crystal, symmetry, theory, isotropic shear modulus μ (Hill approximation) [GPa], aggregate Young's modulus Y (VRH) [GPa], C11 [GPa], C12 [GPa], C13 [GPa], C33 [GPa]
tetragonal InAl4P4As, "I-4, No. 82", PET-OMAD-S+D3(BJ) (machine-learned potential), 37.66, 97.79, 122.6, 55.27, 64.69, 113.2